Simulation summary

Formula	Symmetry	Case	Functional	Remark	Result
ordered AgIn0.5Ga0.5Te2	I-4, No. 82	-	PET-OMat-S (machine-learned potential)	-	K_0 38 GPa
(110)-oriented Li2AgSn surface	Fm-3m, No. 225	6.7 Å film	revPBE	-	calculated energy band gap 0.0 eV
GaAl3PAs3	R3m	-	HSE06	-	calculated energy band gap 2.0 eV
ordered MoSe0.75S0.25Te	-	isolated sheet	PBE	-	enthalpy of formation -0.5 eV/atom
CoNiB2	P21/m, No. 11	-	PBEsol	-	shortest interatomic distance 1.810 Å
Cd3ZnSe2Te2	Cm	-	PBE	-	K_0 41 GPa
(110)-oriented Ni2Au3Al3 surface	P4mm, No. 99	11.5 Å film	PBEsol	-	mean distance to the closest neighbouring atom 2.537 Å; distance between the top and bottom atomic planes of the slab 9.515 Å; shortest interatomic distance 2.354 Å
(11-20)-oriented RuRh surface	R-3m, No. 166	5.3 Å film	PBEsol	-	work function 4.8 eV
TiInO3	R3c, No. 161	-	RPBE+U	-	N(E) within ~0.4 eV of E_F 0.352 states/eV per atom
(001)-oriented rock salt nickel(II) oxide surface	-	6.1 Å film	PBEsol	doubtful	surface energy 0.7 J/m²
ordered Hf0.25Zr0.25Ti0.5N	P2/m, No. 10	sodium substituting for hafnium, 1 in 4	PBE	-	N(E) within ~0.4 eV of E_F 0.368 states/eV per atom
η-AuSn4	Ccce	(001) surface, 13.3 Å film	rev-vdW-DF2	-	work function 4.3 eV
InGaS3	R32, No. 155	-	PBEsol	-	atomic volume 20 A^3/atom
(001)-oriented iron diantimonide surface	Pnnm, No. 58	7.8 Å film	PET-OMAD-S (machine-learned potential)	-	surface energy 1.2 J/m²
ordered Cd0.25Hg0.75Te	P-43m, No. 215	-	PBEsol	-	atomic volume 35 A^3/atom
ordered Al0.5In1.5GaTe2S2	Pm, No. 6	neutral missing tellurium atom (next to 2 Al, 1 Ga and 1 In), 28-atom cell, from the pure elements	r2SCAN	-	E_form 0.7 eV
ordered WS0.5Se1.5	P3m1, No. 156	neutral selenium antisite on the sulfur site, 24-atom cell	r2SCAN	-	calculated largest gap near E_F 0.929 eV; calculated HOMO-LUMO gap 0.929 eV
LaZn2Pt3	Cmmm, No. 65	-	PBE	-	N(E) within ~0.4 eV of E_F 0.445 states/eV per atom
titanium monosilicide	Cmmm, No. 65	tantalum substituting for titanium, 1 in 16	PBE	-	substitutional energy 0.6 eV
K2NaAlP2	Ibam, No. 72	-	PET-OMat-S (machine-learned potential)	-	atomic volume 26 A^3/atom
Hf6NiSb2	P31m, No. 157	cadmium substituting for antimony, 1 in 6	r2SCAN	doubtful: it includes the strain energy of another functional's geometry	substitutional energy 2.1 eV
WMoN2	P3m1	-	PBE	-	single-crystal elastic constant C13 231.7 GPa; single-crystal elastic constant C33 624.6 GPa; single-crystal elastic constant C44 50.86 GPa; ν (Hill average) 0.378; polycrystalline longitudinal elastic wave velocity v_l 5.921 km s⁻¹; speed of sound (shear waves, polycrystal) 2.625 km s⁻¹
In4AlPAs4	Cm	neutral Al-on-In antisite (site 2 of 4), 30-atom cell, from the pure elements	PET-MAD-S 1.6 (machine-learned potential)	-	E_form -0.4 eV
(11-20)-oriented ordered ZnS0.5Se0.5 surface	R3m, No. 160	7.9 Å film	HSE06@PBE	-	calculated E_g (direct) 3.119 eV